Computed values

[DFT (r2SCAN)] FrUTaO6 (P4122): volume = 17.6 Å³/atom